Computed values

The (110) surface plane of Ba2 Ca1 O6 Te1 (space group Fm-3m) (11.8 Å thick film) was studied in PET-OMAD-S+D3(BJ) (machine-learned potential), where its surface energy equals 1.5 J/m².
The (100) surface plane of As2 Ga5 P2 Sb1 (space group C2) (4.5 Å thick film) was studied in LDA (remark: doubtful: it includes the strain energy of another functional's geometry), where its surface energy equals 1.3 J/m².
Within r²SCAN, the (100) surface of TiAg4 (space group I4/m) (12.8 Å film) is found to have a surface energy of 1.6 J/m².
Within GGA-PBEsol, the (11-20) surface plane of Ba1 La2 Pt1 (space group R-3m) (4.2 Å thick film) is found to have a surface energy of 0.8 J/m².
Within r²SCAN, the (001) surface plane of Ag1 Sr2 (space group C2/m) (7.5 Å thick film) is found to have a surface energy of 0.5 J/m².
Within r²SCAN, the (010) surface plane of Fe9 Ge1 (space group C2/m) (7.9 Å thick film) is found to have a surface energy of 2.3 J/m².
The (101) surface plane of Mg1 Sc5 Zn4 (space group P4/mmm) (9.7 Å thick film) was studied in HSE (remark: doubtful: it includes the strain energy of another functional's geometry), where its surface energy equals 1.5 J/m².
Within GGA-PBEsol, the (100) surface of Ba5O4 (space group I4/m) (8.7 Å film) is found to have a surface energy of 0.4 J/m².
Within r2SCAN+D3(BJ)-ATM, the (100) surface plane of S5 Te1 Zn6 (space group C2) (5.8 Å thick film) is found to have a surface energy of 0.7 J/m².
Within PET-OMat-S (machine-learned potential), the (110) surface plane of Pt1 Rh4 Ta5 (space group P4/mmm) (8.0 Å thick film) is found to have a surface energy of 2.5 J/m².
Within PET-MAD-S 1.6+D3(BJ) (machine-learned potential), the (010) surface plane of Ag1 La1 S1 Sr1 Te2 (space group Cmcm) (14.4 Å thick film) is found to have a surface energy of 0.7 J/m².
Within vdW-DF, the (001) surface of LaZrCu (space group Cmcm) (9.9 Å film) (remark: doubtful: it includes the strain energy of another functional's geometry) is found to have a surface energy of 1.2 J/m².
Within HSE, the (11-20) surface plane of As2 Ca2 Ra1 (space group P-3m1) (9.7 Å thick film) is found to have a surface energy of 0.7 J/m².
The (001) surface plane of Ge1 Pt1 Sb1 (space group P2_1/c) (8.8 Å thick film) was studied in HSE (remark: doubtful: it includes the strain energy of another functional's geometry), where its surface energy equals 1.0 J/m².
The (0001) surface of MgPd4Sn2 (space group R-3m) (21.7 Å film) was studied in HSE (remark: doubtful: it includes the strain energy of another functional's geometry), where its surface energy equals 0.6 J/m².
Within r2SCAN+rVV10, the (010) surface of Ga2AlBAs4 (space group Cm) (7.7 Å film) is found to have a surface energy of 0.8 J/m².
The (100) surface plane of As3 B1 Ga2 (space group I-4m2) (5.6 Å thick film) was studied in r²SCAN, where its surface energy equals 0.8 J/m².
Within HSEsol, the (001) surface plane of Ag8 Au1 Pt2 (space group C2/m) (12.2 Å thick film) (remark: doubtful: it includes the strain energy of another functional's geometry) is found to have a surface energy of 1.5 J/m².
The (0001) surface of D019 Co3Pt (space group P63/mmc) (8.2 Å film) was studied in LDA (remark: doubtful: it includes the strain energy of another functional's geometry), where its surface energy equals 2.6 J/m².
Within HSE, the (110) surface plane of Ga5 Pt1 Rh4 (space group P4/mmm) (6.2 Å thick film) (remark: doubtful: it includes the strain energy of another functional's geometry) is found to have a surface energy of 1.5 J/m².
Within r²SCAN, the (110) surface plane of Mo4 Nb5 Ru1 (space group P4/mmm) (9.0 Å thick film) is found to have a surface energy of 2.7 J/m².
The (11-20) surface plane of La1 Mg1 Ni2 Si2 (space group P-3m1) (8.2 Å thick film) was studied in MS-B86bl (remark: doubtful: it includes the strain energy of another functional's geometry), where its surface energy equals 1.3 J/m².
Within GGA-PBEsol, the (110) surface plane of Cu1 La1 Pd1 Y1 (space group F-43m) (5.0 Å thick film) is found to have a surface energy of 0.9 J/m².
The (110) surface plane of L10 VPt (5.7 Å thick film) was studied in GGA-PBEsol, where its surface energy equals 2.9 J/m².